DFT results

[rev-vdW-DF2] monoclinic W₃TaS₂Se₆ (space group Pm): density of states N(E) averaged over approximately E_F ± 0.4 eV = 0.256 states/eV per atom
[PBE] cubic triiron silicide (space group Fm-3m): formation energy = -0.30 eV/atom [experiment: formation enthalpy = -93.8 kJ/mol (298 K)]
[SevenNet-l3i5 (machine-learned potential)] monoclinic ordered NiGe₀.₂₅Si₀.₇₅ (space group P2₁): lowest optical-branch frequency at the BZ center (negative for an imaginary mode) = 59.04 cm-1
[PBEsol] tetragonal strontium hafnium tin oxide (Sr₂HfSnO₆) (space group I4/m): formation energy = -2.94 eV/atom
[PBEsol] trigonal scandium gallium aluminum nitride (Sc₂GaAlN₄) (space group P3m1): V/N = 12.5 Å³/atom
[Stillinger-Weber (force field)] rhombohedral ordered CdS₀.₆Se₀.₄ (space group R3m) (remark: without LO-TO splitting): ω_max(Γ) = 370 cm-1
[LDA] rhombohedral manganese cobalt tin antimonide (Mn₂Co₄SnSb) (space group R-3m): largest atomic spin magnetic moment = 3.090 Bohr magnetons
[MACE-MPA-0 (machine-learned potential)] monoclinic zirconium titanium vanadium nitride (ZrTiV₂N₄) (space group P2/m), -1.2% biaxial strain in the (001) plane: E(ε) − E(0) = 3.135 meV atom⁻¹, mean in-plane normal stress in the tension-positive convention = -4.357 GPa
[LDA] trigonal GeBiSb₃Te₇ (space group P3m1) (remark: doubtful: the gap is so narrow that the bands may be crossed or inverted): computed band gap = 0.13 eV
[PBE] Cs2Au2Br5Cl (space group Fmm2), +3% biaxial strain in the (001) plane, other dimensions held: average distance from each atom to its closest neighbor = 2.762 Å, shortest Cs–neighbor distance in the first coordination shell = 4.045 Å, longest Cs–neighbour distance in the first coordination sphere = 4.187 Å
[GFN1-xTB (tight binding)] SnGeSi4N8 (space group Pm), -1% biaxial strain in the (001) plane: computed band gap = 1.84 eV
[HSE06@PBE] ordered Hf₀.₅Zr₀.₅S₂, 2D form, +2.4% uniaxial strain along a shortest lattice vector, other dimensions held: ionization energy = 6.91 eV
[r²SCAN] hexagonal ordered W₀.₇₅Mo₀.₂₅Se₂ (space group P-6m2), on the lattice of W3MoS8: electron band mass = 0.38 m0
[PET-MAD-S 1.6 (machine-learned potential)] tetragonal copper magnesium tin sulfide (space group I-4), +3% biaxial strain in the (001) plane: V/N = 21.0 Å³/atom
[PBEsol] orthorhombic ordered Si₀.₅Ge₀.₅ (space group Imm2), +1% biaxial strain in the (010) plane: hole effective mass (harmonic mean over directions) = 0.137 m0, E(ε) − E(0) = 2.315 meV atom⁻¹, mean in-plane normal stress in the tension-positive convention = 1.808 GPa
[r²SCAN] tetragonal barium yttrium copper oxide (Ba₂YCu₃O₈) (space group P4/mmm), -3% biaxial strain in the (001) plane, other dimensions held: computed band gap = 0.00 eV
[MACE-MPA-0 (machine-learned potential)] CsSc2P2 (space group I4/mmm) (remark: doubtful: it relaxed to a cell whose proportions differ from the given one's by over 8%): lowest optical-branch frequency at the BZ center (negative for an imaginary mode) = -32.44 cm-1
[PBE] cubic intermetallic Al₃Fe (space group Pm-3m), -1.2% biaxial strain in the (110) plane (remark: doubtful): V/N = 13.5 Å³/atom
[PBEsol] Sb2Te3, sheet: ionization energy = 4.96 eV
[LDA] monoclinic scandium copper indium oxide (ScCu₂InO₄) (space group C2/m), -1% biaxial strain in the (001) plane: E(ε) − E(0) = 2.159 meV atom⁻¹, mean in-plane normal stress in the tension-positive convention = -2.439 GPa
[r2SCAN0] cubic lead iron tantalate (space group Fm-3m), +3% uniaxial strain along [111] (remark: not the ground state): computed band gap = 4.13 eV
[LDA] cubic intermetallic LiAgAuSn (space group F-43m): formation energy = -0.33 eV/atom
[PBE] ZrTiO4 (space group I41/amd): electron band mass = 1.24 m0
[PBEsol] Y2Sc2InN5 (space group I4/mmm), -2.4% biaxial strain in the (001) plane: V/N = 12.4 Å³/atom
[PBEsol] tetragonal strontium aluminum titanium oxide (SrAl₂TiO₆) (space group P4/mmm): electron band mass = 0.88 m0
[LDA] Al5P2As2Sb (space group R3m): hole effective mass (harmonic mean over directions) = 0.298 m0
[PBEsol] brannerite-type ZnV2O6 (space group C2/m), -3.6% uniaxial strain along [010], other dimensions held: hole effective mass (harmonic mean over directions) = 1.157 m0, E(ε) − E(0) = 12.60 meV atom⁻¹, uniaxial normal stress (compression negative) = -9.942 GPa
[BLYP] cubic rubidium lead tribromide: hole effective mass (harmonic mean over directions) = 0.168 m0
[PBE] hexagonal neodymium gallium germanide (NdGaGe) (space group P-6m2) (remark: not the ground state): V/N = 22.8 Å³/atom
[RPBE] rhombohedral AlBiO₃ (space group R3c), at 2.5 GPa: computed band gap = 2.97 eV
[r²SCAN] hafnium disulphide, 2D form: computed band gap = 1.70 eV
[EAM (force field)] cubic molybdenum (space group Fm-3m) (remark: doubtful: the cell is unstable against strain in DFT): polycrystalline shear modulus in the Voigt-Reuss-Hill approximation = 53.40 GPa, Young's modulus E in the Hill approximation = 141.4 GPa, elastic tensor component C11 = 174.8 GPa, elastic tensor component C12 = 113.8 GPa, elastic tensor component C44 = 77.70 GPa, Poisson's ratio from the Hill-averaged bulk and shear moduli = 0.324 [experiment: Mo (Im-3m): shear modulus = 117 GPa (297 K), Young's modulus = 324 GPa (wire); Mo (bcc, Im-3m): Poisson's ratio = 0.31 (298 K)]